Calculated properties

gaseous Mn(SiH3)(CO)4⁺, doublet, rearranged, cation of: tetracarbonyl(silyl)manganese | ωB97X-D3(BJ) | charge on the Mn atom from Hirshfeld population analysis (HPA) 0.03 e | Hirshfeld Nα − Nβ for the Mn atom 0.95